Computed values

| compound | space group | system | method | average nearest-neighbor distance [angstrom] | distance between the top and bottom atomic planes of the slab [angstrom] | shortest interatomic contact [angstrom] |
|---|---|---|---|---|---|---|
| TaTiCN | R3m | (112̄0) slab, slab thickness = 6.1 Å | GGA-PBEsol | 2.047 | 4.665 | 1.984 |
| Zn₃HgCdS₅ | R3m | (112̄0) slab, slab thickness = 3.9 Å | GGA-PBEsol | 2.306 | 2.684 | 2.238 |
| MgSiN₂ | P3m1 | (112̄0) slab, slab thickness = 6.2 Å | GGA-PBEsol | 1.764 | 5.181 | 1.633 |
| CuRh₂ | I4/mcm | (101) slab, slab thickness = 3.7 Å | GGA-PBE | 2.508 | 3.056 | 2.465 |